Calculated properties

We ran GGA-PBEsol on neutral antisite gold on the aluminum sublattice in AlAu2Mn in #194 (periodic cell with 32 atoms) and found that its mean density of states in a window of roughly ±0.4 eV centred on EF is 0.369 states/eV per atom, its degree of spin polarisation around EF is -16.80 % and its largest atomic spin magnetic moment is 4.120 Bohr magnetons.